First-principles data

formula & case & method & remark & energy relative to the polar form [meV per 5-atom cell] \\
\hline
single quintuple layer of Ga2SeTe2 in the α-In2Se3 type with Te-Ga-Se-Ga-Te atomic sheets from the bottom & sixfold-coordinated metals with the central anion layer centred (AbCaB stacking), FE lattice constants & r2SCAN+rVV10 & not checked against measurements; the gap closes away from the polar form, so it's sensitive to the k-mesh; the polar form has no barrier to reversal & 706.44 \\